DFT results

Within DFT-PBEsol, Mn substituting for Zn (site 3 of 4) in CdZnTe2 (P1) (1 in 8) is found to have a net magnetic moment of the simulation cell (spin only) of 5 μB and a largest atomic spin magnetic moment of 4.254 μB.
Within DFT-PBEsol, a Nb_Ge center in orthorhombic germanium monoselenide (6.25% Nb doping) is found to have a net magnetic moment of the simulation cell (spin only) of 2.984 μB and a largest atomic spin magnetic moment of 1.823 μB.
A Li_Zr center in cubic BZO (1 out of 8) was studied in r2SCAN-L (remark: doubtful: the moment doesn't fit the electron count, so bands are partly filled on this k-mesh), where its net magnetic moment of the simulation cell (spin only) equals 2.72 μB and its largest atomic spin magnetic moment equals 0.304 μB.
A neutral V_F center in barium hexafluoroplumbate(IV) (BaPbF6) (R-3m) (24 atoms/cell) was studied in DFT-PBEsol, where its net magnetic moment of the simulation cell (spin only) equals 1 μB and its largest atomic spin magnetic moment equals 0.166 μB.